Simulation summary

We ran r2SCAN meta-GGA on a (101̄0) slab of La₃Rh₂In₃ [P6̄2m, No. 189] (13.2 Å slab) and found that its mean distance to the closest neighbouring atom is 2.864 angstrom, its film thickness t from the outermost nuclear positions is 12.34 angstrom and its minimum nearest-neighbour distance is 2.712 angstrom.
We ran r²SCAN+rVV10 on a substitutional Fe impurity at the Mn site (Fe_{Mn}) in Sr₂MnS₂F₂ [P4̄m2, No. 115] (on 1 of 4 sublattice sites) and found that its substitution energy is 1.43 eV.